First-principles data

Formula  Space group  System  Theory  Magnetic moment [μB per atom]
Hf-Co-Cu compound HfCo2Cu  P4/mmm  on the lattice of HfRh2Cu  r2SCAN+SOC  0.23